First-principles data

PBE predicts that strontium pernitride (space group I4/mmm, No. 139) has a lowest optical phonon at the zone centre (negative if imaginary) of 223.3 cm⁻¹.